## Al_Hf in a stack of (001)-oriented m-HfO2 between (001)-oriented TaC electrodes, 8.7 angstrom from the electrode's outer atomic plane at interface no. 1, inside monoclinic HfO2, bonding partners 7 O, 7.5×10¹³ per square centimetre
LAK results
remark: one site in one model; not checked against measurements
defect formation energy, Fermi level at that of the electrode, fcc Al and hcp Hf references: 1.44 eV

## Y on Si's site in a stack of amorphous SiO2 between Ru(0001) electrodes with 1.1 more O per nm², z = 2.6 Å from the electrode's outer plane, interface 1, 4 O coordination, 10.5×10¹³ cm⁻²
LAK results
remark: one site in one model; far spins add noise; not checked against measurements
formation energy at the electrode's Fermi level (against hcp Y and Si): -1.45 eV

## Al_Ti substitutional defect in the TiN(111)/m-HfO2(001)/TiN(111) heterostructure, electrode surface layer at interface 1, site coordination 1 Hf + 3 N + 1 O, 6.3×10¹³/cm²
PBEsol results
remark: one site in one model; not checked against measurements
defect formation energy, Fermi level at that of the electrode, fcc Al and hcp Ti references: 1.43 eV

## H in place of O in the a-Al2O3 stack between Mo(110) electrodes, with an added 6.2 O/nm², site coordinated to 1 Al and 3 Mo, 1.0 Å from the electrode's surface plane at interface 1, 8.9×10¹³ cm⁻²
LAK results
remark: one site in one model; not checked against measurements
defect formation energy, E_F set by the metal electrode, μ from the total energies of the H2 and O2 molecules: 3.34 eV

## O vacancy in W(110)/a-HfO2/W(110) with Δn_O = +6.2 nm⁻², in a-HfO2, 9.6 Å from the outermost atomic plane of the electrode at interface 1, coordinated by 3 Hf, 8.8×10¹³ cm⁻²
LAK results
remark: one site in one model; only metastable here; not checked against measurements
defect formation energy at the electrode Fermi level, referenced to O2 molecules: 6.56 eV
ΔE(O at this site → O interstitial inside the metal electrode), negative if downhill: 7.05 eV
segregation energy of this site's O to the nearer interface (negative = segregation favored): 2.68 eV

## interstitial N in a heterostructure of amorphous Al2O3 between TiN(001) electrodes carrying 5.2 extra O per square nanometre, interface #1, 1.0 Å from the electrode's outermost atomic layer, 8.6×10¹³/cm²
r²SCAN results
remark: one site in one model; includes another atom's leaving its site; not checked against measurements
defect formation energy at the electrode Fermi level, referenced to N2 molecules: 1.45 eV

## an O vacancy in a stack of amorphous HfO2 between Pt(111) electrodes, 2.1 Å from the electrode's outer plane at interface 1, at a site bonded to 2 Hf + 1 Pt, 9.9×10¹³ per cm²
PBEsol results
remark: one site in one model; includes a wider rearrangement of the stack; not checked against measurements
defect formation energy at the electrode Fermi level, referenced to O2 molecules: 2.23 eV
ΔE(O at this site → O interstitial inside the metal electrode), negative if downhill: 3.36 eV

## Ta_Al substitution in the TaN(001)/amorphous Al2O3/TaN(001) sandwich containing 4.8 extra O per nm², z = 2.4 Å from the electrode's outer plane, interface 1, 4 O coordination, 8.0×10¹³ cm⁻²
HSE06 results
remark: one site in one model; includes a wider rearrangement of the stack; a hybrid's energy for a metal is a doubtful reference; not checked against measurements
formation energy at the electrode's Fermi level (against bcc Ta and fcc Al): 1.04 eV

## V_O defect in a stack of a-ZrO2 sandwiched between TiN(001) electrodes, with added O at an areal density of 5.2 nm⁻², in a-ZrO2, 9.6 Å from the outermost atomic plane of the electrode at interface 2, coordinated by 3 Zr, 8.6×10¹³ cm⁻²
LAK results
remark: one site in one model; only metastable here; includes a wider rearrangement of the stack; not checked against measurements
defect formation energy at the electrode Fermi level, referenced to O2 molecules: 5.52 eV
energy change for transferring the O from this site into the electrode in place of an inner N, which shifts towards or into the interface (negative when favourable): 5.56 eV
oxygen scavenging energy of this site, with the O filling an existing N vacancy of the electrode (negative = favorable): 0.90 eV
segregation energy of this site's O to the nearer interface (negative = segregation favored): 3.78 eV

## Al on Zr's site in a stack of orthorhombic Hf0.5Zr0.5O2 between W(001) electrodes with 6.0 more O per nm², interface 1, orthorhombic Hf0.5Zr0.5O2 side, 3.1 Å from the electrode's outermost atomic plane, site with 7 bonds to O, sheet density 7.5×10¹³ cm⁻²
r²SCAN results
remark: one site in one model; not checked against measurements
defect formation energy, Fermi level at that of the electrode, fcc Al and hcp Zr references: 1.68 eV

## interstitial O in a stack of amorphous HfO2 between TaN(001) electrodes, 2.1 Å from the electrode's outer plane at interface 1, 8.0×10¹³ per cm²
HSE06 results
remark: one site in one model; not checked against measurements
defect formation energy at the electrode Fermi level, referenced to O2 molecules: -5.04 eV

## an O vacancy in a stack of amorphous HfO2 and amorphous SiO2 between TiN(001) electrodes with 1.7 more O per nm², 6.5 Å from the electrode's outer plane at interface 2 (with the amorphous SiO2), in the amorphous SiO2, at a site bonded to 2 Si, 8.6×10¹³ per cm²
LAK results
remark: one site in one model; includes a wider rearrangement of the stack; not checked against measurements
defect formation energy at the electrode Fermi level, referenced to O2 molecules: 5.06 eV
ΔE(O at this site → O interstitial inside the metal electrode), negative if downhill: 6.80 eV
oxygen scavenging energy of this site, with the O filling an existing N vacancy of the electrode (negative = favorable): 0.58 eV
segregation energy of this site's O to the nearer interface (negative = segregation favored): 2.30 eV

## C substituting for O in a stack of orthorhombic Hf0.5Zr0.5O2 sandwiched between TiN(111) electrodes, site coordinated to 3 Ti and 1 Zr, 1.4 Å from the electrode's surface plane at interface 1, 6.3×10¹³ cm⁻²
LAK results
remark: one site in one model; the defect moves or rebonds away from this site; far spins add noise; not checked against measurements
energy to form the defect with electrons exchanged at the electrode Fermi level and atoms with graphite and free O2 molecules: 3.63 eV

## V_O defect in a stack of a-SiO2 sandwiched between TiN(001) electrodes, with added O at an areal density of 1.7 nm⁻², site coordinated to 1 Si and 1 Ti, 1.9 Å from the electrode's surface plane at interface 2, 8.6×10¹³ cm⁻²
PBEsol results
remark: one site in one model; not checked against measurements
defect formation energy at the electrode Fermi level, referenced to O2 molecules: 4.83 eV
energy change for transferring the O from this site into the electrode in place of an inner N, which shifts towards or into the interface (negative when favourable): 3.49 eV
oxygen scavenging energy of this site, with the O filling an existing N vacancy of the electrode (negative = favorable): 0.39 eV
segregation energy of this site's O to the nearer interface (negative = segregation favored): 0.97 eV

## interstitial H in a stack of amorphous SiO2 between Mo(110) electrodes with 1.8 more O per nm², 7.1 Å from the electrode's outer plane at interface 1, in the amorphous SiO2, 8.9×10¹³ per cm²
r²SCAN results
remark: one site in one model; includes a wider rearrangement of the stack; only one void was searched; not checked against measurements
defect formation energy at the electrode Fermi level, referenced to H2 molecules: 1.01 eV

## substitutional Mg_Hf in a Mo(110)/m-HfO2(010)/Mo(110) stack with 5.6 excess O atoms per nm², 3.2 angstrom from the electrode's outer atomic plane at interface no. 1, inside monoclinic HfO2, bonding partners 7 O, 9.4×10¹³ per square centimetre
r²SCAN results
remark: one site in one model; not checked against measurements
formation energy at the electrode's Fermi level (against hcp Mg and hcp Hf): 2.21 eV